Simulation summary

## YMnC2 in Cmcm
DFT-r2SCAN results
C44: 66.4 GPa
C55: 157 GPa
C66: 96.1 GPa

## C9H7FeO4 in P-1
r2SCAN+rVV10 results
C11: 32.0 GPa
C12: 12.4 GPa
C13: 6.5 GPa
C22: 27.6 GPa
C23: 8.8 GPa
C33: 33.3 GPa

## Cr5P4 in I4/m
DFT-r2SCAN results
C11: 137 GPa
C12: 45.8 GPa
C13: 17.2 GPa
C33: 151 GPa
C44: 79.6 GPa
C66: 88.4 GPa

## SrLa2B18 in P4/mmm
DFT-r2SCAN results
C11: 475 GPa
C12: 20.9 GPa
C13: 19.8 GPa
C33: 473 GPa
C44: 93.3 GPa
C66: 93.1 GPa

## Y4GeSe3 in I4/mmm
DFT-r2SCAN results
C11: 198 GPa
C12: 23.4 GPa
C13: 23.0 GPa
C33: 176 GPa
C44: 34.8 GPa
C66: 37.1 GPa

## C8H5NO8U in C2/c
r2SCAN+rVV10 results
C11: 41.3 GPa
C12: 19.1 GPa
C13: 27.5 GPa
C22: 133 GPa
C23: 20.1 GPa
C33: 46.3 GPa

## Gd2Te4O11 in C2/c
DFT-r2SCAN results
C44: 39.5 GPa
C55: 46.9 GPa
C66: 48.4 GPa
C15: -17.9 GPa
C25: -10.4 GPa
C35: -21.8 GPa

## Ba5Sr3 in Cmmm
DFT-r2SCAN results
C44: 3.4 GPa
C55: 10.5 GPa
C66: 10.3 GPa